Simulation summary

At the r2SCAN level, HfN2W3 (No. 99) shows an E_f of -0.65 eV atom⁻¹. According to r2SCAN, ZrRhCuIn (F-43m) has an E_f of -0.52 eV atom⁻¹. According to r2SCAN+D3(BJ), In2Ga2As3Sb (Fmm2) (remark: doubtful: it includes the strain energy of another functional's geometry) has an E_f of -0.33 eV atom⁻¹. At the PBEsol level, HfNbSe6Zr (No. 156) shows an E_f of -0.79 eV atom⁻¹. At the optPBE-vdW level, In2Ga2AsSb3 (R-3m) shows an E_f of 0.01 eV atom⁻¹. At the RPA@r2SCAN level, CuTiZr2 (No. 99) shows an E_f of -0.05 eV atom⁻¹. At the HSE06 level, CoNi2Sb8 (No. 2) (remark: doubtful: it includes the strain energy of another functional's geometry) shows an E_f of 0.00 eV atom⁻¹. According to PBEsol, Sb4SSe5 (C2/m) has an E_f of -0.20 eV atom⁻¹. According to LDA, As3GaIn3Sb (No. 8) has an E_f of -0.17 eV atom⁻¹. At the r2SCAN level, HfO8SiTi2 (No. 71) shows an E_f of -3.31 eV atom⁻¹. According to rev-vdW-DF2, HfMoTe10Ti3 (No. 156) has an E_f of -0.59 eV atom⁻¹. At the r2SCAN level, AgAuGa2 (No. 63) shows an E_f of -0.06 eV atom⁻¹.